According to GGA-PBE, CsBSe3 (P21/c) has a ΔH_f of -0.6 eV/atom.
According to r2SCAN meta-GGA, UNi3Al2 (P6/mmm) (no spin) has a ΔH_f of -0.3 eV/atom.